Calculated properties

Pd4Ni4Pt (I4/mmm) was studied in PBEsol+DMFT, where its largest lasting moment of a d shell in the paramagnet equals 0.528 μB, its largest instantaneous moment of a d shell equals 1.056 μB and its mass enhancement of the quasiparticles equals 2.122.
Ti substituting for Ga in rhombohedral gallium monosulfide (#166) (25% Ti doping) was studied in PBEsol+DMFT, where its largest lasting moment of a d shell in the paramagnet equals 0.174 μB and its largest instantaneous moment of a d shell equals 1.522 μB.
Within PBEsol+DMFT, tetragonal Co2YZr (#123) is found to have a largest lasting moment of a d shell in the paramagnet of 0.464 μB and a largest instantaneous moment of a d shell of 1.503 μB.
Within PBEsol+DMFT, Ag substituting for Mn in B2 MnPd (6.25% Ag doping) (remark: not the ground state) is found to have a largest lasting moment of a d shell in the paramagnet of 4.013 μB and a largest instantaneous moment of a d shell of 4.086 μB.
Within PBEsol+DMFT, tetragonal CGe2Mn2Zr2 (100) (#139) (slab thickness = 5.7 Å) is found to have a largest lasting moment of a d shell in the paramagnet of 3.501 μB and a largest instantaneous moment of a d shell of 3.671 μB.
monoclinic LiO6RuScTi (#4) was studied in PBEsol+DMFT, where its largest lasting moment of a d shell in the paramagnet equals 1.682 μB and its largest instantaneous moment of a d shell equals 2.049 μB.
tetragonal Co4P2Zr (001) (#136) (slab thickness = 5.2 Å) was studied in PBEsol+DMFT, where its largest lasting moment of a d shell in the paramagnet equals 0.512 μB, its largest instantaneous moment of a d shell equals 1.492 μB and its mass enhancement of the quasiparticles equals 1.767.
tetragonal Fe4Sn6Y (001) (#121) (slab thickness = 4.7 Å) was studied in PBEsol+DMFT, where its largest lasting moment of a d shell in the paramagnet equals 2.433 μB and its largest instantaneous moment of a d shell equals 2.676 μB.
cubic CoMnRhTi (110) (#216) (slab thickness = 4.2 Å) was studied in PBEsol+DMFT, where its largest lasting moment of a d shell in the paramagnet equals 3.775 μB and its largest instantaneous moment of a d shell equals 3.893 μB.
A neutral native S interstitial in trigonal InS6Ti3 (#164) (30 atoms per supercell) was studied in PBEsol+DMFT, where its largest lasting moment of a d shell in the paramagnet equals 0.107 μB and its largest instantaneous moment of a d shell equals 1.483 μB.
A neutral Hf-on-Ni antisite defect in trigonal As2HfNi2 (#164) (30 atoms per supercell) was studied in PBEsol+DMFT, where its largest lasting moment of a d shell in the paramagnet equals 0.055 μB and its largest instantaneous moment of a d shell equals 0.990 μB.
Within PBEsol+DMFT, Rb substituting for Ba in cubic BaFeO3 (#221) (1-in-7 replacement) is found to have a largest lasting moment of a d shell in the paramagnet of 3.748 μB and a largest instantaneous moment of a d shell of 3.913 μB.
Within PBEsol+DMFT, Pd substituting for Pt in cubic Ba2LiO6Pt (#225) (1-in-4 replacement) is found to have a largest lasting moment of a d shell in the paramagnet of 0.066 μB and a largest instantaneous moment of a d shell of 1.122 μB.
Within PBEsol+DMFT, tetragonal F5MnRb2 (#123) is found to have a largest lasting moment of a d shell in the paramagnet of 3.913 μB and a largest instantaneous moment of a d shell of 3.964 μB.
Within PBEsol+DMFT, orthorhombic copper(I) chromite (#63) is found to have a largest lasting moment of a d shell in the paramagnet of 2.892 μB and a largest instantaneous moment of a d shell of 3.042 μB.
Within PBEsol+DMFT, a neutral W vacancy (site 3 of 3) in W3MoS5Te3 (Cm) (24-atom cell) is found to have a largest lasting moment of a d shell in the paramagnet of 0.000 μB and a largest instantaneous moment of a d shell of 1.738 μB.
orthorhombic bismuth manganese trioxide (001) (slab thickness = 8.1 Å) was studied in PBEsol+DMFT, where its largest lasting moment of a d shell in the paramagnet equals 3.899 μB and its largest instantaneous moment of a d shell equals 3.984 μB.
Within PBEsol+DMFT, Zn substituting for Mg (site 5 of 5) in Mg15Co (P-6m2) (1 in 45) is found to have a largest lasting moment of a d shell in the paramagnet of 0.620 μB and a largest instantaneous moment of a d shell of 1.354 μB.
monoclinic Co3FeN8Sr4 (#8) was studied in PBEsol+DMFT, where its largest lasting moment of a d shell in the paramagnet equals 0.422 μB, its largest instantaneous moment of a d shell equals 1.896 μB and its mass enhancement of the quasiparticles equals 1.318.
Within PBEsol+DMFT, O1-nickel(IV) oxide is found to have a largest lasting moment of a d shell in the paramagnet of 0.000 μB and a largest instantaneous moment of a d shell of 1.198 μB.
Within PBEsol+DMFT, fcc nickel is found to have a largest lasting moment of a d shell in the paramagnet of 0.308 μB and a largest instantaneous moment of a d shell of 1.038 μB.
Within PBEsol+DMFT, monoclinic MnPtSe4 (#10) is found to have a largest lasting moment of a d shell in the paramagnet of 3.513 μB and a largest instantaneous moment of a d shell of 3.709 μB.
Within PBEsol+DMFT, monoclinic nickel tungsten oxide is found to have a largest lasting moment of a d shell in the paramagnet of 1.811 μB and a largest instantaneous moment of a d shell of 1.869 μB.
Within PBEsol+DMFT, Cr substituting for Ni in B2 nickel monoaluminide (25% Cr doping) is found to have a largest lasting moment of a d shell in the paramagnet of 0.468 μB and a largest instantaneous moment of a d shell of 1.973 μB.